DFT results

With r2SCAN meta-GGA, we obtain for Li17MnO36Ta17Ti (Cm, No. 8) a shear modulus of 117 GPa and a Young's modulus of 288 GPa.